Computed values

Formula	Space group	Theory	Result	expt.
monoclinic Zr2TiNiPd3As4	Pm, No. 6	r²SCAN	C46 3.7 GPa	-
monoclinic Ba7Ca2Mn3Cr2O20	C2/m, No. 12	r2SCAN+U	conduction-band effective mass along b 3.9 mₑ	-
monoclinic Rb3PmTb2Se6	C2/m, No. 12	r2SCAN+rVV10 shifted to the HSE06 gap	n(589 nm, E ⊥ ab) 2.31; n_b(589 nm) 2.47; index of refraction along a at a wavelength of 589 nm 2.47	-
Cu2FeZr3S8	R-3m	r2SCAN shifted to the HSE06 gap	calculated optical absorption onset relative to E_g 0.00 eV; direct absorption edge (α = 10 μm⁻¹) 1.01 eV; optical absorption coefficient for vertical transitions at a wavelength of 589 nm 29 per μm; maximum theoretical PV efficiency for a 0.5-micrometer-thick absorber (direct absorption only) 26.2 %	-
RbLiCeCl6	P-31c	r2SCAN+rVV10	average Rb Bader charge 0.89 e; average Li Bader charge 0.92 e; average Ce Bader charge 2.22 e; average Cl Bader charge -0.67 e	-
monoclinic Sr2CrPaS6	P2_1/c, No. 14	r2SCAN shifted to the HSE06 gap	calculated optical absorption onset relative to E_g 0.13 eV; direct absorption edge (α = 10 μm⁻¹) 2.71 eV; optical absorption coefficient for vertical transitions at a wavelength of 589 nm 0.00 per μm; maximum theoretical PV efficiency for a 0.5-micrometer-thick absorber (direct absorption only) 10.1 %	-
orthorhombic Sc2Ga3Sn3	Pmmm, No. 47	r²SCAN	imaginary part of the interband dielectric function at 3 eV 16; imaginary part of the interband dielectric function at 5 eV 7.6	-
tetragonal La2AgCuO2S2	P-4m2, No. 115	r²SCAN	m_e* (∥ ab) 0.38 mₑ; electron effective mass along [001] 0.54 mₑ	-
monoclinic Sc2CoSi2	C2/m, No. 12	r²SCAN	orbital-resolved DOS at E_F for Sc 3d (eV⁻¹ per Sc atom) 0.72; orbital-resolved DOS at E_F for Co 3d (eV⁻¹ per Co atom) 0.72; orbital-resolved DOS at E_F for Si 3p (eV⁻¹ per Si atom) 0.18	-
tetragonal Ni2PdPtSi2	P4mm, No. 99	r²SCAN	formation energy -0.66 eV atom⁻¹	-
orthorhombic CsAgPaS3	Cmcm, No. 63	r2SCAN+rVV10	formation energy -1.49 eV atom⁻¹	-
rhombohedral ZnFe2O4 (ZFO)	R3m, No. 160	r2SCAN+U shifted to the HSE06 gap	real part of the refractive index at 589 nm with the electric field perpendicular to c 2.29; refractive index n_c at 589 nm 2.22	ZnFe2O4 (franklinite, Fd-3m): refractive index 2.36 (at 671 nm, approximate, Li light, natural mineral)